Computed values

According to DFT-r2SCAN, Rh$_3$Bi$_3$O$_{11}$(010) surface (Pmn2$_1$) has a γ$_{surf}$ of 0.9 J/m^2. At the DFT-r2SCAN level, the (010) surface of Mg2CdGa2Sb2Se3 (Imm2) shows a γ$_{surf}$ of 0.4 J/m^2. According to DFT-r2SCAN, the (110) surface of HgAl2SiAs4 (Pmn21) has a γ$_{surf}$ of 0.6 J/m^2. According to r2SCAN+rVV10, SF$_7$B(100) surface (P2$_1$/m) has a γ$_{surf}$ of 0.1 J/m^2.